Calculated properties

CdZnS2 (space group Pmn21) by hybrid DFT (HSE06) => theoretical Eg 2.51 eV
Mg3FeInN4 (space group P21/c) by DFT (r2SCAN) => theoretical Eg 1.20 eV
BaZnW2Te6 (space group P-1) by DFT (r2SCAN) => theoretical Eg 0.00 eV
Co8Si (space group I4/mmm) by DFT (r2SCAN) => theoretical Eg 0.00 eV